Within DFT-r2SCAN, the (10-11) surface of CoPt4 (R-3m) (4.7 Å film) is found to have an electronic density of states near the Fermi level (within about 0.2 eV) of 0.985 states/eV per atom, a spin polarization around the Fermi energy of -26.10 % and a largest atomic spin magnetic moment of 2.284 Bohr magnetons.
A (010) slab of CrV (Imma) (8.1 Å thick film) was studied in DFT-r2SCAN, where its electronic density of states near the Fermi level (within about 0.2 eV) equals 0.993 states/eV per atom.
Within r2SCAN+SOC, a (100) slab of InPt2Y2 (P4/mbm) (7.7 Å thick film) (remark: doubtful) is found to have an electronic density of states near the Fermi level (within about 0.2 eV) of 0.634 states/eV per atom.
Within DFT-PBEsol, a (11-20) slab of CoCu3Ni4 (P3m1) (4.9 Å thick film) is found to have an electronic density of states near the Fermi level (within about 0.2 eV) of 1.317 states/eV per atom, a spin polarization around the Fermi energy of -74.81 % and a largest atomic spin magnetic moment of 1.908 Bohr magnetons.
A (100) surface slab of B2Ti2W (≈9-Å-thick layer, indices in the ordered crystal's lattice basis) was studied in DFT-HSE06, where its electronic density of states near the Fermi level (within about 0.2 eV) equals 0.361 states/eV per atom.
Within DFT (LDA), the (100) surface of HfAu5 (C2/m) (13.2 Å film) is found to have an electronic density of states near the Fermi level (within about 0.2 eV) of 0.457 states/eV per atom.
Within DFT-PBEsol, InSr3Zn (Cmcm) is found to have an electronic density of states near the Fermi level (within about 0.2 eV) of 0.627 states/eV per atom, a shear modulus (VRH average) of 16.18 GPa, a VRH Young's modulus of 39.20 GPa, a VRH Poisson's ratio of 0.212, a polycrystalline longitudinal sound velocity of 3.218 km/s and a speed of sound (shear waves, polycrystal) of 1.946 km/s.
Within r2SCAN+SOC, a (110) slab of CuPtZr4 (P4/mmm) (7.0 Å thick film) is found to have an electronic density of states near the Fermi level (within about 0.2 eV) of 1.209 states/eV per atom.
Within DFT-r2SCAN, a (110) surface slab of C5Ti6 (thickness ≈ 9 Å, Zr substituted for the outermost Ti) is found to have an electronic density of states near the Fermi level (within about 0.2 eV) of 0.427 states/eV per atom.
Within DFT-PBEsol, a (110) slab of Ag2Cu7 (I4/mmm) (3.9 Å thick film) (remark: doubtful) is found to have an electronic density of states near the Fermi level (within about 0.2 eV) of 0.326 states/eV per atom.
Within MVS, a (111) surface slab of GaMg3 (thickness ≈ 12 Å, Sn substituted for the outermost Ga) (remark: doubtful: the run may have ended in a false, metastable or unconverged electronic or spin state) is found to have an electronic density of states near the Fermi level (within about 0.2 eV) of 0.330 states/eV per atom.
Al2Ni (C2/m) was studied in DFT-r2SCAN, where its electronic density of states near the Fermi level (within about 0.2 eV) equals 0.375 states/eV per atom.
Al6Ni3Pt (P3m1) was studied in DFT-HSE06, where its electronic density of states near the Fermi level (within about 0.2 eV) equals 0.186 states/eV per atom.
Within r2SCAN+SOC, the (001) surface of Zr2BN (Cmcm) (4.8 Å film) is found to have an electronic density of states near the Fermi level (within about 0.2 eV) of 0.544 states/eV per atom.
The (101) surface of W3MoCr2 (P4/mmm) (11.6 Å film) was studied in DFT-r2SCAN, where its electronic density of states near the Fermi level (within about 0.2 eV) equals 0.829 states/eV per atom.
A (10-11) slab of Ge4Ni2Pt (R-3m) (9.8 Å thick film) was studied in DFT (LDA), where its electronic density of states near the Fermi level (within about 0.2 eV) equals 0.442 states/eV per atom.
A (11-20) slab of AsBiHf4P2 (P-6m2) (5.6 Å thick film) was studied in HISS, where its electronic density of states near the Fermi level (within about 0.2 eV) equals 0.202 states/eV per atom.
A (001) slab of BiScZr2 (Cmcm) (6.4 Å thick film) was studied in DFT-r2SCAN, where its electronic density of states near the Fermi level (within about 0.2 eV) equals 0.976 states/eV per atom.
Within DFT-r2SCAN, a (110) slab of CGaV3 (Cmcm) (11.3 Å thick film) is found to have an electronic density of states near the Fermi level (within about 0.2 eV) of 0.648 states/eV per atom.
Within DFT-r2SCAN, a (001) surface slab of Ni3Rh2 (≈13-Å-thick layer, film plane {110} in the underlying cubic frame) is found to have an electronic density of states near the Fermi level (within about 0.2 eV) of 1.005 states/eV per atom, a spin polarization around the Fermi energy of -61.16 % and a largest atomic spin magnetic moment of 1.085 Bohr magnetons.
A (110) slab of GePtRh (F-43m) (10.1 Å thick film) was studied in MS-PBEl, where its electronic density of states near the Fermi level (within about 0.2 eV) equals 0.462 states/eV per atom.
A (110) slab of CoRuSc2 (Fm-3m) (6.6 Å thick film) was studied in DFT-PBEsol, where its electronic density of states near the Fermi level (within about 0.2 eV) equals 1.257 states/eV per atom.
A (10-10) slab of AlNb2V3 (P63/mmc) (8.4 Å thick film) was studied in r2SCAN+rVV10, where its electronic density of states near the Fermi level (within about 0.2 eV) equals 1.133 states/eV per atom.
BaCa2Sn (Cmcm) was studied in r2SCAN+SOC, where its electronic density of states near the Fermi level (within about 0.2 eV) equals 0.356 states/eV per atom.
Within DFT-PBEsol, the (100) surface of YNbSn (P4/nmm) (4.2 Å film) (remark: doubtful) is found to have an electronic density of states near the Fermi level (within about 0.2 eV) of 1.481 states/eV per atom.
A (100) slab of CuMg4Zn (I422) (13.1 Å thick film) was studied in DFT-PBEsol, where its electronic density of states near the Fermi level (within about 0.2 eV) equals 0.428 states/eV per atom.
Within rVV10, a 2D form of S5Se5Sn3Zr2 (Cm) (2-layer) is found to have an electronic density of states near the Fermi level (within about 0.2 eV) of 0.170 states/eV per atom.
AuIn4Pd (P4/mmm) was studied in DFT-PBEsol, where its electronic density of states near the Fermi level (within about 0.2 eV) equals 0.341 states/eV per atom.
Within DFT-HSE06, a (001) slab of AgAu8Pd2 (C2/m) (12.3 Å thick film) is found to have an electronic density of states near the Fermi level (within about 0.2 eV) of 0.256 states/eV per atom.
A (101) slab of La4Sc (I4/mmm) (3.6 Å thick film) was studied in DFT-HSE06, where its electronic density of states near the Fermi level (within about 0.2 eV) equals 1.983 states/eV per atom.
Within DFT-HSE06, a (100) slab of Al3BaZn (I-4m2) (8.9 Å thick film) is found to have an electronic density of states near the Fermi level (within about 0.2 eV) of 0.432 states/eV per atom.
Within DFT-HSE06, a (001) slab of As2BaIr (Cmcm) (4.5 Å thick film) is found to have an electronic density of states near the Fermi level (within about 0.2 eV) of 0.393 states/eV per atom.